First-principles data

Task: estimate the VASP (PBEsol, Makov-Payne) result for three-coordinated O vacancy next to the Sc dopant in HfO2 (Δμ(O) = −2 eV).
Answer: first-electron trap depth 1.11 eV, first-electron lattice relaxation energy E_rel 1.04 eV and binding energy (BE) 0.920 eV